DFT results

When the (H_{i}–N_{O}) defect complex in α-Al2O3 (#167) (charge +1, spin 1/2, about C1 symmetry, nucleus: Al with 5 O at 1.78 to 1.99 Å and 1 N at 2.22 Å, 2.22 Å from the atom with the most spin) is calculated with DD-PBE0 on HSE06 geometries (remark: the isotropic part lacks core polarization), the isotropic component of the aluminum-27 hyperfine interaction is -18.2 MHz and the ²⁷Al anisotropic hyperfine constant b (A∥ = a + 2b) is 2.66 MHz.